Computed values

| formula | space group | case | theory | average nearest-neighbor distance [Å] | film thickness (nucleus to nucleus) [Å] | minimum interatomic distance [Å] |
|---|---|---|---|---|---|---|
| β-brass (CuZn) | - | (110) facet, t_film = 6.2 Å | PBEsol | 2.496 | 4.305 | 2.476 |
| copper indium fluoride CuInF₄ | C2/m | (100) facet, t_film = 3.4 Å | PBEsol | 2.011 | 2.332 | 1.863 |